First-principles data

crystal  case  theory  remark  result
hydroxylated wurtzite ZnO(0001) surface with 5.6 OH per nm² in bridge sites  F atom (bonded to Cl; accepting an H bond from O) of intact adsorbed ClF3, coverage 0.92 per nm²  PBEsol ΔSCF on r2SCAN+rVV10 geometries  its lab check passed, but had no case like this; the slab has an unscreened polarization field; partly dissociated, with a bond stretched by over 18%; the slab's own field lowers the top's lines by roughly 0.2 eV against the substrate's; at best metastable, as a reacted form is lower; a bond of the surface opens; less sure, as electrons probably drifted into a level that the hole pulls down  BE(F 1s) relative to E_vac of the surface prior to adsorption (single-line experimental calibration) 686.67 eV
clean (110) surface of tungsten  F atom (bonded to W; F-W 1.84 Å; one of 2 alike) of intact adsorbed WF6, coverage 0.88 per nm²  RPBE ΔSCF on r2SCAN+rVV10 geometries  its lab check passed, but had no case like this; at best metastable, as a reacted form is lower  F 1s binding energy (referenced to the Fermi level, calibrated to one measured line) 684.73 eV
SiO2 on the {0001} faces of 4H-SiC (structural model 4)  added F atom (bonded to 1 C at 1.39 Å; 0.4 Å into the amorphous SiO2 from the interface at the Si face (0001) of 4H-SiC) at a regular C-C bond with added 2 F (charge 0; 0.4 Å into the 4H-SiC from the interface at the Si face (0001) of 4H-SiC) in a stack  r2SCAN ΔSCF on HSE06 geometries  atoms' shifts narrowly missed their lab check; one small model of the interface; a bond of the stack has broken; the named bond stays whole, and another breaks  F 1s core-electron binding energy (CEBE) from the 4H-SiC VBM, with one-line calibration to experiment 684.29 eV
clean (111) surface of iridium  F atom (in F5W; bonded to W; F-W 1.83 Å; one of 2 alike) of the adsorbed product of the step WF6 → WF5* + F*, coverage 0.98 per nm²  PBEsol ΔSCF on r2SCAN+rVV10 geometries  its lab check passed, but had no case like this; the product may have lower forms  F 1s binding energy (referenced to the Fermi level, calibrated to one measured line) 684.48 eV
HfO2(001) (monoclinic, aminated, 3.8 bridging NH2 + 3.8 bridging OH per nm²)  F atom (bonded to 2 Hf of the surface) of reacted HF (split into F (on Hf) and H (on N)), coverage 0.95 per nm²  r2SCAN ΔSCF on r2SCAN+rVV10 geometries  its lab check passed, but had no case like this; the surface is metastable, as it has a lower form; other products may be lower  BE(F 1s) relative to E_vac of the surface prior to adsorption (single-line experimental calibration) 689.32 eV
GaN(0001) with an overlayer of Al2O3  added F atom (bonded to 2 Ga at 1.90 to 1.95 Å with an angle of 142°; 0.4 Å into the GaN from the interface at the Ga face (0001) of GaN) at an N vacancy with added F (charge 0; 0.4 Å into the GaN from the interface at the Ga face (0001) of GaN) in a stack  HSE06 ΔSCF  atoms' shifts narrowly missed their lab check; one small model of the interface; the glass has partly ordered  F 1s line position on the binding-energy scale (GaN VBM at zero, calibrated to one measured line) 683.62 eV
clean C54-TiSi2(001) slab  F atom (in CF; bonded to C) of reacted CF2 (split into CF (on Si and Ti) and F (on Ti)), coverage 0.64 per nm²  PBEsol ΔSCF on r2SCAN+rVV10 geometries  its lab check passed, but had no case like this; the thin slab distorts; the surface is metastable, as it has a lower form; other products may be lower  F 1s binding energy (referenced to the Fermi level, calibrated to one measured line) 685.48 eV
SiO2-capped Si0.75Ge0.25(110) pseudomorphically strained to silicon  added F atom (bonded to 1 Si at 1.59 Å; 2.1 Å into the amorphous SiO2 from the interface) at a Si dangling bond (backed by two O and one Si) with added F (charge 0; 1.7 Å into the amorphous SiO2 from the interface) in a stack  r2SCAN ΔSCF on HSE06 geometries  atoms' shifts narrowly missed their lab check; one small model of the interface  F 1s line position on the binding-energy scale (Si0.75Ge0.25 VBM at zero, calibrated to one measured line) 686.07 eV
clean (111) surface of platinum  F atom (bonded to Pt of the surface; one of 2 alike) of reacted XeF2 (split into Xe (on Pt) and 2 × F (on Pt)), coverage 0.94 per nm²  RPBE ΔSCF on r2SCAN+rVV10 geometries  its lab check passed, but had no case like this; other products may be lower  F 1s binding energy (referenced to the Fermi level, calibrated to one measured line) 681.50 eV
clean (100) surface of copper  F atom (in F3S, which has no bond to the surface; bonded to S; one of 3 alike) of reacted SF6 (split into F3S (with no bond to the surface) and 3 × F (on Cu)), coverage 0.99 per nm²  RPBE ΔSCF on r2SCAN+rVV10 geometries  its lab check passed, but had no case like this; other products may be lower; a charge-transfer final state, so the main line may lie higher  F 1s binding energy (referenced to the Fermi level, calibrated to one measured line) 687.28 eV
bare Rh(111)  F atom (in F5W; bonded to W; F-W 1.89 Å) of the adsorbed product of the step WF6 → WF5* + F*, coverage 1.01 per nm²  PBEsol ΔSCF on r2SCAN+rVV10 geometries  its lab check passed, but had no case like this; the product may have lower forms; a charge-transfer final state, so the main line may lie higher  F 1s binding energy (referenced to the Fermi level, calibrated to one measured line) 683.38 eV
NH/TiN(111) (1 ML, bulk-continuation N sites)  F atom (bonded to Ti of the surface; accepting an H bond from N; one of 2 alike) of reacted F2 (split into 2 × F (on Ti)), coverage 1.08 per nm²  RPBE ΔSCF on r2SCAN+rVV10 geometries  its lab check passed, but had no case like this; an idealized termination; other products may be lower  F 1s binding energy (referenced to the Fermi level, calibrated to one measured line) 683.76 eV